Computed values

formula; space group; system; theory; remark; ionization energy [eV]
monoclinic CuAlTeS; Cc, monoclinic; (11-1) surface, outermost layer Cu, subsurface S, from the bulk band edges; DFT-r2SCAN; -; 5.11
rhombohedral RbTbSe₂; R-3m, rhombohedral; (10-14) surface, outermost layer Se, subsurface RbTb, from the bulk band edges; r²SCAN+rVV10; 4f levels left out; 4.81
Y2WO6; P212121; (001) surface, ending in O over O, from the bulk band edges; DFT-HSE06; -; 8.91
triclinic CoAuF₆; P-1, triclinic; (-212) surface, outermost layer half a layer of F, subsurface half a layer of F and F, from the bulk band edges; r²SCAN+U+rVV10; -; 9.50
monoclinic Cu₂In₂Te₃S; C2, monoclinic; (001) surface, outermost layer half a layer of Te, subsurface Cu, from the bulk band edges; r²SCAN+rVV10; -; 5.04
sillimanite-type lithium zinc fluorosulfate; -; (101) surface, outermost layer half a layer of Li, subsurface F, from the bulk band edges; DFT-r2SCAN; -; 6.72
monoclinic Co(VO)₂(PO₄)₂; P2₁/c, monoclinic; (010) surface, outermost layer O, subsurface V, from the bulk band edges; r²SCAN+U; -; 7.88
orthorhombic LaPS; Pnma, orthorhombic; (101) surface, outermost layer La, subsurface LaS, from the bulk band edges; DFT-r2SCAN; -; 3.61